Calculated properties

When one impact of a neutral 8 eV He atom on bare W(100) (incident along the normal, on a line that passes 1.18 Å from W at the top and 1.79 Å from W at the top, slab at 0 K) is calculated with r2SCAN molecular dynamics (remark: one trajectory, not a mean), the d<sub>max</sub>(He) below the top atom of the target (negative above it) is -0.31 angstrom, the closest-approach distance r<sub>min</sub> of the projectile to any tungsten atom is 1.42 angstrom and the maximum W recoil energy in the slab is 0.23 eV.